{"formula": "dried a-SiO2 slab with a free OH coverage of 1.4 nm⁻² and strained Si exposed at the surface", "case": "C atom (in C4H13N2Si; bonded to 3 H and N; one of 4 alike) of reacted SiH(NMe2)3 (split into C4H13N2Si (on O) and C2H6N (on Si)), surface coverage 0.69 nm⁻²", "xc": "r2SCAN on r2SCAN+rVV10 geometries", "remark": "one small patch, and a learned potential made the glass; the surface is metastable, as it has a lower form; other products may be lower", "Bader atomic charge q(C) in the electronic ground state [e]": 0.37, "Bader charge on C in the core-hole state, including the charge of the hole [e]": -0.76, "core-hole-induced increase in the adsorbate's Bader electron count (overestimates CT)": 0.09, "spread of initial-state C 1s binding-energy shifts over like sites (maximum minus minimum) [eV]": 0.17}
{"formula": "gaseous butanal", "case": "C atom (bonded to 3 H and C), isolated molecule", "xc": "r2SCAN on r2SCAN+rVV10 geometries", "Bader atomic charge q(C) in the electronic ground state [e]": 0.00, "Bader charge on C in the core-hole state, including the charge of the hole [e]": -1.11}
{"formula": "Ru(0001), with a quarter layer of O in hcp hollows (2×2)", "case": "C atom (in C7H9Ru; bonded to 3 H and C) of the adsorbed product of the step Ru(EtCp)2 → Ru(EtCp)* + EtCp*, coverage 0.99 per nm²", "xc": "r2SCAN on r2SCAN+rVV10 geometries", "remark": "the product may have lower forms", "Bader atomic charge q(C) in the electronic ground state [e]": 0.00, "Bader charge on C in the core-hole state, including the charge of the hole [e]": -1.13, "core-hole-induced increase in the adsorbate's Bader electron count (overestimates CT)": 0.63}
{"formula": "pristine GaN(10-10)", "case": "C atom (in C2H3O2; bonded to 3 H and C) of reacted acetic acid (split into C2H3O2 (on Ga) and H (on N)), surface coverage 1.01 nm⁻²", "xc": "r2SCAN on r2SCAN+rVV10 geometries", "remark": "other products may be lower", "Bader atomic charge q(C) in the electronic ground state [e]": 0.01, "Bader charge on C in the core-hole state, including the charge of the hole [e]": -1.10, "core-hole-induced increase in the adsorbate's Bader electron count (overestimates CT)": 0.16}
{"formula": "clean Mo(110) surface", "case": "C atom (in C5H15N2Si; bonded to 3 H and Si) of reacted SiMe2(NMe2)2 (split into C5H15N2Si (on Mo) and CH3 (on Mo)), surface coverage 0.89 nm⁻²", "xc": "r2SCAN on r2SCAN+rVV10 geometries", "remark": "other products may be lower", "Bader atomic charge q(C) in the electronic ground state [e]": -0.66, "Bader charge on C in the core-hole state, including the charge of the hole [e]": -1.39, "core-hole-induced increase in the adsorbate's Bader electron count (overestimates CT)": 0.58}
{"formula": "TiN(111), with a full layer of O in the places of the next N, and H on one O in three", "case": "C atom (in C6H16N, which has no bond to the surface; bonded to 3 H and C; one of 3 alike) of reacted NEt3 (turned into C6H16N (with H from the slab, with no bond to the surface)), coverage 1.08 per nm²", "xc": "r2SCAN on r2SCAN+rVV10 geometries", "remark": "an idealized termination; other products may be lower", "Bader atomic charge q(C) in the electronic ground state [e]": -0.03}
{"formula": "gaseous (cyclopentadienyl)tris(dimethylamido)zirconium (ZrCp(NMe2)3)", "case": "C atom (bonded to 3 H and N; one of 6 alike), isolated molecular species", "xc": "r2SCAN on r2SCAN+rVV10 geometries", "Bader atomic charge q(C) in the electronic ground state [e]": 0.41, "Bader charge on C in the core-hole state, including the charge of the hole [e]": -0.74, "spread of initial-state C 1s binding-energy shifts over like sites (maximum minus minimum) [eV]": 0.30}
{"formula": "clean W(110) surface", "case": "C atom (in C4H4; bonded to H and 2 C, and to 2 W of the surface) of reacted thiophene (split into C4H4 (on W) and S (on W)), surface coverage 0.88 nm⁻²", "xc": "r2SCAN on r2SCAN+rVV10 geometries", "remark": "other products may be lower", "Bader atomic charge q(C) in the electronic ground state [e]": -0.22, "Bader charge on C in the core-hole state, including the charge of the hole [e]": -1.20, "core-hole-induced increase in the adsorbate's Bader electron count (overestimates CT)": 0.83}
{"formula": "bare RuAl(110)", "case": "C atom (in C12H13Ru; bonded to H and 2 C, and to 2 Ru of the surface) of reacted (benzene)(1,3-cyclohexadiene)ruthenium (split into C12H13Ru (on Al and Ru) and H (on Ru)), coverage 1.00 per nm²", "xc": "r2SCAN on r2SCAN+rVV10 geometries", "remark": "other products may be lower", "Bader atomic charge q(C) in the electronic ground state [e]": -0.24, "Bader charge on C in the core-hole state, including the charge of the hole [e]": -1.14, "core-hole-induced increase in the adsorbate's Bader electron count (overestimates CT)": 0.93}
{"formula": "bare NiAl(110)", "case": "C atom (bonded to H, 2 C and Mg; one of 5 alike) of intact adsorbed MgCp2, coverage 1.08 per nm²", "xc": "r2SCAN on r2SCAN+rVV10 geometries", "remark": "partly dissociated, with a bond stretched by over 18%", "Bader atomic charge q(C) in the electronic ground state [e]": -0.28, "Bader charge on C in the core-hole state, including the charge of the hole [e]": -1.32, "core-hole-induced increase in the adsorbate's Bader electron count (overestimates CT)": 0.50, "spread of initial-state C 1s binding-energy shifts over like sites (maximum minus minimum) [eV]": 0.12}
{"formula": "gaseous triethoxyphosphine (P(OEt)3)", "case": "C atom (bonded to 3 H and C; one of 3 alike), isolated molecule", "xc": "r2SCAN on r2SCAN+rVV10 geometries", "Bader atomic charge q(C) in the electronic ground state [e]": 0.03, "Bader charge on C in the core-hole state, including the charge of the hole [e]": -1.12, "spread of initial-state C 1s binding-energy shifts over like sites (maximum minus minimum) [eV]": 0.07}
{"formula": "Al2O3 (amorphous, 7.2 surface OH per nm²)", "case": "C atom (in C12H33HfN4; bonded to 3 H and N; one of 4 alike) of reacted Hf(NEtMe)4 (turned into C12H33HfN4 (with H from the slab, on O)), surface coverage 0.45 nm⁻²", "xc": "r2SCAN on r2SCAN+rVV10 geometries", "remark": "one small patch, and a learned potential made the glass; the surface is metastable, as it has a lower form; other products may be lower", "Bader atomic charge q(C) in the electronic ground state [e]": 0.38, "Bader charge on C in the core-hole state, including the charge of the hole [e]": -0.76, "core-hole-induced increase in the adsorbate's Bader electron count (overestimates CT)": 0.06, "spread of initial-state C 1s binding-energy shifts over like sites (maximum minus minimum) [eV]": 0.25}
{"formula": "β-Si3N4(0001) with 6.0 NH2 and 6.0 NH per nm²", "case": "C atom (in C4H11NSi; bonded to 2 H, N and C) of the adsorbed product of the step N-SiH2(NEt2)* + H → N-SiH2(NEtCHMe)* + H2 (earlier: SiH2(NEt2)2 binds at N-H and loses NEt2 as HNEt2), coverage 0.67 per nm²", "xc": "r2SCAN on r2SCAN+rVV10 geometries", "remark": "the product may have lower forms", "Bader atomic charge q(C) in the electronic ground state [e]": 0.39, "Bader charge on C in the core-hole state, including the charge of the hole [e]": -0.74, "core-hole-induced increase in the adsorbate's Bader electron count (overestimates CT)": 0.09}
{"formula": "gaseous benzaldehyde", "case": "C atom (bonded to H and 2 C; C-C 1.38 to 1.39 Å; one of 2 alike), isolated molecule", "xc": "r2SCAN on r2SCAN+rVV10 geometries", "Bader atomic charge q(C) in the electronic ground state [e]": -0.05, "Bader charge on C in the core-hole state, including the charge of the hole [e]": -1.22}
{"formula": "clean Ta(110) surface", "case": "C atom (in C8H10O2Ru; bonded to 2 H, C and Ru; one of 2 alike) of the adsorbed product of the step Ru(dmbd)(CO)3 → Ru(dmbd)(CO)2* + CO* (dmbd = 2,3-dimethylbutadiene), surface coverage 0.81 nm⁻²", "xc": "r2SCAN on r2SCAN+rVV10 geometries", "remark": "the product may have lower forms", "Bader atomic charge q(C) in the electronic ground state [e]": -0.14, "Bader charge on C in the core-hole state, including the charge of the hole [e]": -1.23, "core-hole-induced increase in the adsorbate's Bader electron count (overestimates CT)": 0.77, "spread of initial-state C 1s binding-energy shifts over like sites (maximum minus minimum) [eV]": 0.19}
{"formula": "bare Rh(111)", "case": "C atom (bonded to 2 H and C, and to Rh of the surface; one of 2 alike) of intact adsorbed C2H4, coverage 1.01 per nm²", "xc": "r2SCAN on r2SCAN+rVV10 geometries", "Bader atomic charge q(C) in the electronic ground state [e]": -0.15, "Bader charge on C in the core-hole state, including the charge of the hole [e]": -1.18, "core-hole-induced increase in the adsorbate's Bader electron count (overestimates CT)": 0.73}
{"formula": "gaseous tris(dimethylamido)(isopropyl)tin (Sn(iPr)(NMe2)3)", "case": "C atom (bonded to 3 H and C; one of 2 alike), isolated molecular species", "xc": "r2SCAN on r2SCAN+rVV10 geometries", "Bader atomic charge q(C) in the electronic ground state [e]": -0.04, "Bader charge on C in the core-hole state, including the charge of the hole [e]": -1.10}
{"formula": "clean monoclinic HfO2(-111) slab", "case": "C atom (in C4H12NSi; bonded to 3 H and Si; one of 2 alike) of reacted SiMe2(NMe2)2 (split into C4H12NSi (on Hf and O) and C2H6N (on Hf)), surface coverage 0.76 nm⁻²", "xc": "r2SCAN on r2SCAN+rVV10 geometries", "remark": "other products may be lower", "Bader atomic charge q(C) in the electronic ground state [e]": -0.77, "Bader charge on C in the core-hole state, including the charge of the hole [e]": -1.42, "core-hole-induced increase in the adsorbate's Bader electron count (overestimates CT)": 0.16, "spread of initial-state C 1s binding-energy shifts over like sites (maximum minus minimum) [eV]": 0.19}
{"formula": "unpassivated silicon (100) in the p(2×2) tilted-dimer structure", "case": "C atom (bonded to 3 H and C; one of 4 alike) of intact adsorbed Si(OEt)4, surface coverage 0.85 nm⁻²", "xc": "r2SCAN on r2SCAN+rVV10 geometries", "remark": "at best metastable, as a reacted form is lower", "Bader atomic charge q(C) in the electronic ground state [e]": 0.01, "Bader charge on C in the core-hole state, including the charge of the hole [e]": -1.17, "core-hole-induced increase in the adsorbate's Bader electron count (overestimates CT)": 0.10, "spread of initial-state C 1s binding-energy shifts over like sites (maximum minus minimum) [eV]": 0.29}
{"formula": "4H-carborundum", "sg": "P63mc, #186", "case": "C_Si–H_i complex, 4H polytype, charge +1, on the Si site with 4 C at 1.88 to 1.89 Å, atom: C with 1 H at 1.09 Å and 3 Si at 1.85 to 1.86 Å, 1.1 Å from the defect", "xc": "r²SCAN", "ground-state q_Bader(C) [e]": -2.08, "Δq_Bader(C) relative to the pristine bulk [e]": 0.65}
{"formula": "bare Ir(111)", "case": "C atom (in C9H17N2Zr; bonded to H, 2 C and Zr; one of 5 alike) of reacted ZrCp(NMe2)3 (split into C9H17N2Zr (on Ir) and C2H6N (on Ir)), coverage 0.98 per nm²", "xc": "r2SCAN on r2SCAN+rVV10 geometries", "remark": "other products may be lower; a charge-transfer final state, so the main line may lie higher", "Bader charge on C in the core-hole state, including the charge of the hole [e]": -1.31, "core-hole-induced increase in the adsorbate's Bader electron count (overestimates CT)": 0.81}
{"formula": "pristine (010) facet of Pnma NiSi (smallest lattice constant b)", "case": "C atom (in C2H5; bonded to 2 H and C, and to Si of the surface) of reacted ZnEt2 (split into C2H5Zn (on Ni and Si) and C2H5 (on Si)), surface coverage 0.44 nm⁻²", "xc": "r2SCAN on r2SCAN+rVV10 geometries", "remark": "the thin slab distorts; the surface is metastable, as it has a lower form; other products may be lower", "Bader atomic charge q(C) in the electronic ground state [e]": -0.65, "Bader charge on C in the core-hole state, including the charge of the hole [e]": -1.36, "core-hole-induced increase in the adsorbate's Bader electron count (overestimates CT)": 0.41}
{"formula": "bare Cu(111)", "case": "C atom (bonded to 2 O and C) of intact adsorbed tBuCOOH, coverage 1.14 per nm²", "xc": "r2SCAN on r2SCAN+rVV10 geometries", "Bader atomic charge q(C) in the electronic ground state [e]": 1.55, "Bader charge on C in the core-hole state, including the charge of the hole [e]": 0.37, "core-hole-induced increase in the adsorbate's Bader electron count (overestimates CT)": 0.91}
{"formula": "gaseous (N,N'-diisopropylacetamidinato)copper dimer ([Cu(iPr-amd)]2)", "case": "C atom (bonded to 2 N and C; one of 2 alike), isolated molecule", "xc": "r2SCAN on r2SCAN+rVV10 geometries", "Bader atomic charge q(C) in the electronic ground state [e]": 1.22, "Bader charge on C in the core-hole state, including the charge of the hole [e]": -0.17}
{"formula": "pristine (001) facet of C54-type TiSi2", "case": "C atom (bonded to H and 2 C; one of 4 alike) of intact adsorbed benzotriazole, surface coverage 0.64 nm⁻²", "xc": "r2SCAN on r2SCAN+rVV10 geometries", "remark": "the thin slab distorts; the surface is metastable, as it has a lower form", "Bader atomic charge q(C) in the electronic ground state [e]": 0.03, "Bader charge on C in the core-hole state, including the charge of the hole [e]": -1.26, "core-hole-induced increase in the adsorbate's Bader electron count (overestimates CT)": 0.70, "spread of initial-state C 1s binding-energy shifts over like sites (maximum minus minimum) [eV]": 0.22}
{"formula": "H-terminated Ge(100)-(2×1) (one H per dimer atom)", "case": "C atom (in C9H24HfN3; bonded to 3 H and N; one of 3 alike) of the adsorbed product of the step Ge-H* + Hf(NEtMe)4 → Ge-Hf(NEtMe)3* + HNEtMe, surface coverage 0.78 nm⁻²", "xc": "r2SCAN on r2SCAN+rVV10 geometries", "remark": "the product may have lower forms", "Bader atomic charge q(C) in the electronic ground state [e]": 0.40, "Bader charge on C in the core-hole state, including the charge of the hole [e]": -0.76, "core-hole-induced increase in the adsorbate's Bader electron count (overestimates CT)": 0.14, "spread of initial-state C 1s binding-energy shifts over like sites (maximum minus minimum) [eV]": 0.14}
{"formula": "distorted form of the adsorbate-free c-TaN(100) surface", "case": "C atom (bonded to O and 2 C) of intact adsorbed hexafluoroacetylacetone (enol), surface coverage 0.65 nm⁻²", "xc": "r2SCAN on r2SCAN+rVV10 geometries", "remark": "the thin slab distorts; the surface is metastable, as it has a lower form", "Bader atomic charge q(C) in the electronic ground state [e]": 0.54, "Bader charge on C in the core-hole state, including the charge of the hole [e]": -0.54, "core-hole-induced increase in the adsorbate's Bader electron count (overestimates CT)": 0.84}
{"formula": "AlN(0001) with 0.75 ML NH2 and 0.25 ML NH3 together capping every top Al atom", "case": "C atom (in CHO2, which has no bond to the surface; bonded to H and 2 O) of reacted HCOOH (split into CHO2 (with no bond to the surface) and H (on N)), surface coverage 1.00 nm⁻²", "xc": "r2SCAN on r2SCAN+rVV10 geometries", "remark": "the slab has an unscreened polarization field; other products may be lower", "Bader atomic charge q(C) in the electronic ground state [e]": 1.67, "Bader charge on C in the core-hole state, including the charge of the hole [e]": 0.51, "core-hole-induced increase in the adsorbate's Bader electron count (overestimates CT)": 0.15}
{"formula": "ZrO2(-111) (monoclinic, hydroxylated, bridging OH at 4.5 nm⁻²)", "case": "C atom (in C6H6N; bonded to H and 2 C, and to Zr of the surface) of the adsorbed product of the step OH* + aniline → NHPh* + H2O, surface coverage 0.75 nm⁻²", "xc": "r2SCAN on r2SCAN+rVV10 geometries", "remark": "the product may have lower forms", "Bader atomic charge q(C) in the electronic ground state [e]": -0.15, "Bader charge on C in the core-hole state, including the charge of the hole [e]": -1.31, "core-hole-induced increase in the adsorbate's Bader electron count (overestimates CT)": 0.19}
{"formula": "InP", "sg": "F-43m", "case": "C on P's site at the intrinsic stacking fault on (111), charge -1", "xc": "r2SCAN (VASP)", "QTAIM charge of C in the site adjacent to the fault plane [e]": -1.2, "closest carbon–indium contact at the position nearest the plane of the fault [angstrom]": 2.244, "off-site shift Δr(C) at the site closest to the fault [angstrom]": 0.00, "Bader charge on C in the bulk-like region far from the fault [e]": -1.2, "minimum C–In distance far from the fault plane [angstrom]": 2.243, "off-center displacement of C far from the fault [angstrom]": 0.00}